When Cs3ClF2 in P-3m1 is calculated with r²SCAN+SOC, the band gap E_g including spin-orbit coupling (r2SCAN) is 5.64 eV. We ran DFT-r2SCAN on cubic RuTa15 in Pm-3m, No. 221 (remark: metallic, and in good metals electrons carry most of the heat) and found that its Pugh's ratio B/G is 3.55, its longitudinal wave speed c_L is 4.19 km s⁻¹, its S-wave velocity V_S is 1.89 km s⁻¹, its average sound velocity is 2.14 km s⁻¹, its T_Debye is 244 K and its κ_ph,min is 0.65 W m⁻¹ K⁻¹. We ran r²SCAN+rVV10 on La7P5S in Cmcm and found that its average net Bader charge per La atom is 1.50 e, its average net Bader charge per P atom is -1.80 e and its average net Bader charge per S atom is -1.53 e. When orthorhombic Al5Ni2Ce in Immm, No. 71 is calculated with DFT-r2SCAN, the density of states at the Fermi energy is 0.38 per eV per atom.